r²SCAN run on AlGaCo2Fe2V2 [No. 115] finished: volume = 11.8 Å³ per atom
r²SCAN run on PmSmTb2N4 [P2/m] finished: volume = 15.7 Å³ per atom